First-principles data

DFT-r2SCAN run on Ca2Pd4Ga3Ge [P-4m2] finished: ε′(633 nm) = -15, imaginary part of the dielectric function at 633 nm = 12
DFT-r2SCAN run on Y2RhAl3 [R-3m] finished: ε′(633 nm) = -8.1, imaginary part of the dielectric function at 633 nm = 16
DFT-r2SCAN run on LaSc2Ir9 [R-3m] finished: ε′(633 nm) = -7.5, imaginary part of the dielectric function at 633 nm = 33
DFT-r2SCAN run on Y2AlSi3 [Fmmm] finished: ε′(633 nm) = -10, imaginary part of the dielectric function at 633 nm = 25
DFT-r2SCAN run on MgCuAl [Cmcm] finished: ε′(633 nm) = -11, imaginary part of the dielectric function at 633 nm = 29
DFT-r2SCAN run on CdCoCe [Cmcm, orthorhombic] finished: ε′(633 nm) = 0.21, imaginary part of the dielectric function at 633 nm = 32
DFT-r2SCAN run on Al4NiMg [Pmma, orthorhombic] finished: ε′(633 nm) = -6.5, imaginary part of the dielectric function at 633 nm = 42
DFT-r2SCAN run on Ag10CaSr [Pmmm, orthorhombic] finished: ε′(633 nm) = -15, imaginary part of the dielectric function at 633 nm = 5.9
DFT-r2SCAN run on MoThB4 [Cmmm, orthorhombic] finished: ε′(633 nm) = 8.4, imaginary part of the dielectric function at 633 nm = 16
DFT-r2SCAN run on RuAu2Zn5 [I4/mmm] finished: ε′(633 nm) = 0.61, imaginary part of the dielectric function at 633 nm = 18
DFT-r2SCAN run on YbZrAs2 [R-3m] finished: ε′(633 nm) = 6.5, imaginary part of the dielectric function at 633 nm = 13
DFT-r2SCAN run on Pd2Fe [Immm, orthorhombic] finished: ε′(633 nm) = -5.4, imaginary part of the dielectric function at 633 nm = 32
DFT-r2SCAN run on RuAl8 [I4/mmm] finished: ε′(633 nm) = -16, imaginary part of the dielectric function at 633 nm = 31
DFT-r2SCAN run on CaRh3Zn2 [P6/mmm] finished: ε′(633 nm) = -16, imaginary part of the dielectric function at 633 nm = 21
DFT-r2SCAN run on GaIrCoMg [F-43m, cubic] finished: ε′(633 nm) = -10, imaginary part of the dielectric function at 633 nm = 24
r²SCAN+rVV10 run on ZrCu2Te3 [C2/m, monoclinic] finished: ε′(633 nm) = 13, imaginary part of the dielectric function at 633 nm = 11
DFT-r2SCAN run on Zr2HfN [Immm, orthorhombic] finished: ε′(633 nm) = -0.59, imaginary part of the dielectric function at 633 nm = 21
DFT-r2SCAN run on AlPdZr [P63/mmc, hexagonal] finished: ε′(633 nm) = -4.9, imaginary part of the dielectric function at 633 nm = 20
DFT-r2SCAN run on AlZn3Pt4Ca2 [P-4m2, tetragonal] finished: ε′(633 nm) = -12, imaginary part of the dielectric function at 633 nm = 19
DFT-r2SCAN run on Zn2Mo [Fd-3m, cubic] finished: ε′(633 nm) = 5.5, imaginary part of the dielectric function at 633 nm = 25
DFT-r2SCAN run on Ga7Ni16Sc6 [Fm-3m, cubic] finished: ε′(633 nm) = -7.0, imaginary part of the dielectric function at 633 nm = 17
DFT-r2SCAN run on YZrCu4Si4 [P4/mmm] finished: ε′(633 nm) = -0.10, imaginary part of the dielectric function at 633 nm = 21
DFT-r2SCAN run on Ga3Co5 [Cmmm, orthorhombic] finished: ε′(633 nm) = -4.9, imaginary part of the dielectric function at 633 nm = 14
DFT-r2SCAN run on Sc2TiNiIr2Al3 [Amm2] finished: ε′(633 nm) = 0.18, imaginary part of the dielectric function at 633 nm = 21